DFT results

monoclinic Bi2O3, +1.6% biaxial strain in the (001) plane by MS0 → calculated VBM–CBM gap 2.51 eV [observed: unstrained Bi2O3 (α, monoclinic, P21/c): band gap 2.8 eV]
tetragonal ordered In0.5Al0.5Sb0.25As0.75 (P-4m2), +0.75% uniaxial strain along [001] by HSE06 → calculated VBM–CBM gap 0.99 eV
B1 InN, -2.4% biaxial strain in the (110) plane, other dimensions held by HSE06 → calculated VBM–CBM gap 1.41 eV [observed: unstrained InN (P63mc): band gap 0.7 eV (approximate)]
tetragonal MgPt2Al (I4/mmm) by r²SCAN → calculated VBM–CBM gap 0.00 eV
Zn6SeSTe4 (I222), -2.4% biaxial strain in the (010) plane, other dimensions held by r2SCAN+rVV10 → calculated VBM–CBM gap 0.93 eV
MgAl2O4 spinel (Fd-3m), -3% uniaxial strain along [111] by HSE06 → calculated VBM–CBM gap 7.18 eV
tetragonal BeZn3Te4 (I-42m), +2% biaxial strain in the (001) plane by WC → calculated VBM–CBM gap 1.61 eV
orthorhombic Ta2VB4 (Immm) by optB88-vdW → calculated VBM–CBM gap 0.00 eV
orthorhombic Ta2NbV2 (Amm2) by PBEsol → calculated VBM–CBM gap 0.00 eV
rhombohedral RbZn4P2Bi (R-3m) by PBEsol → calculated VBM–CBM gap 0.00 eV
trigonal Ti6O (P-31m) by HSE06 → calculated VBM–CBM gap 0.00 eV
monoclinic Na2CaHfTe4 (P2/m), -2.4% biaxial strain in the (001) plane, other dimensions held by HISS+SOC → calculated VBM–CBM gap 0.70 eV
triclinic ordered AgAuBr1.5Cl2.5 (P1) by TASK → calculated VBM–CBM gap 0.78 eV
B3 MgSe by PBE0 → calculated VBM–CBM gap 4.29 eV [observed: band gap 4.05 eV (zinc blende, 300 K)]
CaF2-type NiSi2, +2% biaxial strain in the (001) plane by HSE06 → calculated VBM–CBM gap 0.00 eV
V4C2AsSe (P-6m2), on the lattice of Ti4C2AsSe by HSE12s+SOC → calculated VBM–CBM gap 0.00 eV